Calculated properties

According to DFT (PBEsol), Mn(i) diffusion in cubic Y2O3 (No. 206) (path: the lowest for long-range travel, charge +3) (remark: depends on the cell's size; a rival form or path lies close; not checked against measurements) has a migration volume (positive if pressure raises the barrier) of -4.2 Å³.